{"compound": "BaIrIn4", "space_group": "Pmma", "system": "r2SCAN structure, axes b < c < a", "method": "r2SCAN + Boltzmann transport with a constant mean free path", "remark": "this method missed its lab check", "nH(295 K) from the magnitude of the mean Hall coefficient [×10²² cm⁻³]": 0.585, "μH/λ at 295 K (mean free path λ in nm) [cm2/V·s]": 3.76}
{"compound": "hexagonal Laves phase Mg2Ca", "system": "crystal structure from r2SCAN", "method": "PBEsol + Boltzmann transport with a constant mean free path", "remark": "the same calculation in r2SCAN missed its lab check", "nH(295 K) from the magnitude of the mean Hall coefficient [×10²² cm⁻³]": 2.80, "μH/λ at 295 K (mean free path λ in nm) [cm2/V·s]": 1.46}
{"compound": "ScBe5", "space_group": "P6/mmm", "system": "r2SCAN structure", "method": "HSE06 + Boltzmann transport with a constant mean free path", "remark": "the same calculation in r2SCAN missed its lab check", "nH(295 K) from the magnitude of the mean Hall coefficient [×10²² cm⁻³]": 3.70, "μH/λ at 295 K (mean free path λ in nm) [cm2/V·s]": 1.43}
{"compound": "monoclinic Sr3Ge2N2", "space_group": "#11", "system": "crystal structure from r2SCAN, cell edges b, a, c in order of increasing length", "method": "r2SCAN + spin-orbit coupling + Boltzmann transport with a constant mean free path", "remark": "the same calculation in r2SCAN missed its lab check; so anisotropic that a polycrystal's value can lie far from the mean; numerically unsure, as it hardly conducts in one direction", "nH(295 K) from the magnitude of the mean Hall coefficient [×10²² cm⁻³]": 2.85}
{"compound": "cubic AuLi2Ge", "space_group": "#216", "system": "crystal structure from r2SCAN", "method": "r2SCAN + Boltzmann transport with a constant mean free path", "remark": "this method missed its lab check", "nH(295 K) from the magnitude of the mean Hall coefficient [×10²² cm⁻³]": 3.12, "μH/λ at 295 K (mean free path λ in nm) [cm2/V·s]": 1.82}
{"compound": "orthorhombic AlY2", "space_group": "#62", "system": "crystal structure from r2SCAN, cell edges b, a, c in order of increasing length", "method": "LAK + Boltzmann transport with a constant mean free path", "remark": "the same calculation in r2SCAN missed its lab check", "nH(295 K) from the magnitude of the mean Hall coefficient [×10²² cm⁻³]": 3.86, "μH/λ at 295 K (mean free path λ in nm) [cm2/V·s]": 0.630}
{"compound": "hexagonal AlB2", "space_group": "#191", "system": "crystal structure from r2SCAN", "method": "r2SCAN + Boltzmann transport with a constant mean free path", "remark": "this method missed its lab check", "nH(295 K) from the magnitude of the mean Hall coefficient [×10²² cm⁻³]": 4.86, "μH/λ at 295 K (mean free path λ in nm) [cm2/V·s]": 1.40}
{"compound": "Zr5InPb3", "space_group": "P63/mcm", "system": "r2SCAN structure", "method": "r2SCAN + spin-orbit coupling + Boltzmann transport with a constant mean free path", "remark": "the same calculation in r2SCAN missed its lab check; so anisotropic that a polycrystal's value can lie far from the mean", "nH(295 K) from the magnitude of the mean Hall coefficient [×10²² cm⁻³]": 2.29, "μH/λ at 295 K (mean free path λ in nm) [cm2/V·s]": 1.04}
{"compound": "tetragonal InLa2Ge2", "space_group": "#127", "system": "crystal structure from r2SCAN", "method": "HSE06 + Boltzmann transport with a constant mean free path", "remark": "the same calculation in r2SCAN missed its lab check; the mean Hall coefficient's sign depends on the scattering that is assumed; so anisotropic that a polycrystal's value can lie far from the mean", "nH(295 K) from the magnitude of the mean Hall coefficient [×10²² cm⁻³]": 5.22, "μH/λ at 295 K (mean free path λ in nm) [cm2/V·s]": 0.510}
{"compound": "tetragonal Cu4LaP3", "space_group": "#129", "system": "crystal structure from r2SCAN", "method": "r2SCAN + spin-orbit coupling + Boltzmann transport with a constant mean free path", "remark": "the same calculation in r2SCAN missed its lab check", "nH(295 K) from the magnitude of the mean Hall coefficient [×10²² cm⁻³]": 0.538, "μH/λ at 295 K (mean free path λ in nm) [cm2/V·s]": 3.45}
{"compound": "LaSn2", "space_group": "Cmmm", "system": "r2SCAN structure, axes a < c < b", "method": "PBEsol + Boltzmann transport with a constant mean free path", "remark": "the same calculation in r2SCAN missed its lab check", "nH(295 K) from the magnitude of the mean Hall coefficient [×10²² cm⁻³]": 3.12, "μH/λ at 295 K (mean free path λ in nm) [cm2/V·s]": 1.06}
{"compound": "Zr2NiAs2", "space_group": "P63/mmc", "system": "r2SCAN structure", "method": "LAK + Boltzmann transport with a constant mean free path", "remark": "the same calculation in r2SCAN missed its lab check", "nH(295 K) from the magnitude of the mean Hall coefficient [×10²² cm⁻³]": 0.236, "μH/λ at 295 K (mean free path λ in nm) [cm2/V·s]": 5.84}
{"compound": "SrIn3", "space_group": "P63/mmc", "system": "r2SCAN structure", "method": "r2SCAN + spin-orbit coupling + Boltzmann transport with a constant mean free path", "remark": "the same calculation in r2SCAN missed its lab check", "nH(295 K) from the magnitude of the mean Hall coefficient [×10²² cm⁻³]": 1.72, "μH/λ at 295 K (mean free path λ in nm) [cm2/V·s]": 2.51}
{"compound": "cubic ZrB12", "space_group": "#225", "system": "crystal structure from r2SCAN", "method": "PBEsol + Boltzmann transport with a constant mean free path", "remark": "the same calculation in r2SCAN missed its lab check", "nH(295 K) from the magnitude of the mean Hall coefficient [×10²² cm⁻³]": 2.71, "μH/λ at 295 K (mean free path λ in nm) [cm2/V·s]": 1.76}
{"compound": "hexagonal CdAuLa", "space_group": "#189", "system": "crystal structure from r2SCAN", "method": "r2SCAN + spin-orbit coupling + Boltzmann transport with a constant mean free path", "remark": "the same calculation in r2SCAN missed its lab check", "nH(295 K) from the magnitude of the mean Hall coefficient [×10²² cm⁻³]": 4.79, "μH/λ at 295 K (mean free path λ in nm) [cm2/V·s]": 0.736}
{"compound": "L12 Ir3Ti", "system": "crystal structure from r2SCAN", "method": "PBEsol + Boltzmann transport with a constant mean free path", "remark": "the same calculation in r2SCAN missed its lab check", "nH(295 K) from the magnitude of the mean Hall coefficient [×10²² cm⁻³]": 3.91, "μH/λ at 295 K (mean free path λ in nm) [cm2/V·s]": 2.07}
{"compound": "Y4PdGa12", "space_group": "Im-3m", "system": "r2SCAN structure", "method": "LAK + Boltzmann transport with a constant mean free path", "remark": "the same calculation in r2SCAN missed its lab check", "nH(295 K) from the magnitude of the mean Hall coefficient [×10²² cm⁻³]": 1.12, "μH/λ at 295 K (mean free path λ in nm) [cm2/V·s]": 2.14}
{"compound": "tetragonal Ni12P5", "system": "crystal structure from r2SCAN", "method": "HSE06 + Boltzmann transport with a constant mean free path", "remark": "the same calculation in r2SCAN missed its lab check", "nH(295 K) from the magnitude of the mean Hall coefficient [×10²² cm⁻³]": 31.1, "μH/λ at 295 K (mean free path λ in nm) [cm2/V·s]": 0.121}
{"compound": "cubic Bi3Sr4", "space_group": "#220", "system": "crystal structure from r2SCAN", "method": "r2SCAN + spin-orbit coupling + Boltzmann transport with a constant mean free path", "remark": "the same calculation in r2SCAN missed its lab check; without dispersion, so weakly bound layers or chains may lie too far apart", "nH(295 K) from the magnitude of the mean Hall coefficient [×10²² cm⁻³]": 0.473, "μH/λ at 295 K (mean free path λ in nm) [cm2/V·s]": 1.76}
{"compound": "Ni2Zn3Si", "space_group": "Fd-3m", "system": "r2SCAN structure", "method": "r2SCAN + Boltzmann transport with a constant mean free path", "remark": "this method missed its lab check", "nH(295 K) from the magnitude of the mean Hall coefficient [×10²² cm⁻³]": 2.86, "μH/λ at 295 K (mean free path λ in nm) [cm2/V·s]": 1.70}
{"compound": "tetragonal Ru2YP2", "space_group": "#139", "system": "crystal structure from r2SCAN", "method": "r2SCAN + Boltzmann transport with a constant mean free path", "remark": "this method missed its lab check", "nH(295 K) from the magnitude of the mean Hall coefficient [×10²² cm⁻³]": 1.47, "μH/λ at 295 K (mean free path λ in nm) [cm2/V·s]": 2.66}
{"compound": "orthorhombic WTe2", "space_group": "#31", "system": "r2SCAN-optimized geometry with lattice parameters a < b < c", "method": "PBEsol + Boltzmann transport with a constant mean free path", "remark": "the same calculation in r2SCAN missed its lab check; without dispersion, so weakly bound layers or chains may lie too far apart; its Fermi surface is small, so slight doping could change this greatly; so anisotropic that a polycrystal's value can lie far from the mean", "nH(295 K) from the magnitude of the mean Hall coefficient [×10²² cm⁻³]": 0.130, "μH/λ at 295 K (mean free path λ in nm) [cm2/V·s]": 3.01}
{"compound": "tetragonal PdTeI", "space_group": "#131", "system": "crystal structure from r2SCAN", "method": "PBEsol + Boltzmann transport with a constant mean free path", "remark": "the same calculation in r2SCAN missed its lab check; without dispersion, so weakly bound layers or chains may lie too far apart; so anisotropic that a polycrystal's value can lie far from the mean", "nH(295 K) from the magnitude of the mean Hall coefficient [×10²² cm⁻³]": 0.135}
{"compound": "orthorhombic AlLu2Si2", "space_group": "#71", "system": "r2SCAN-optimized geometry with lattice parameters a < b < c", "method": "r2SCAN + Boltzmann transport with a constant mean free path", "remark": "this method missed its lab check; so anisotropic that a polycrystal's value can lie far from the mean", "nH(295 K) from the magnitude of the mean Hall coefficient [×10²² cm⁻³]": 1.46, "μH/λ at 295 K (mean free path λ in nm) [cm2/V·s]": 2.87}